DFT results

- InGaZnO4 in a low-density amorphous state at 5.53 g/cm³, O atom (neighbours Zn at 1.87 Å (which has 4 O), Zn at 1.89 Å (4 O), In at 2.12 Å (5 O); 2.62 Å from the defect) at interstitial H (charge 0; as H on metal; nearest metals Zn at 1.7 Å, In at 2.4 Å, Zn at 2.7 Å, Zn at 3.0 Å and Zn at 3.8 Å): LAK on r2SCAN geometries (remark: a learned potential made the glass; the structure isn't a minimum in HSE06; this form is never the stable one in HSE06) s-orbital spin population in the atom's PAW sphere 0.004 electrons, spin-up minus spin-down p occupancy of the atom's PAW sphere 0.132 electrons